First-principles data

rutile TiO2 (P42/mnm), Mo on Ti's site, charge 0, spin 1, about C2h symmetry, nucleus: Ti with 6 O at 1.93 to 2.00 Å, 3.59 Å from the atom with the most spin, mean of 2 alike by r2SCAN on HSE06 geometries (remark: not checked against measurements) -> quadrupole coupling eQVzz/h of ⁴⁷Ti -17.0 MHz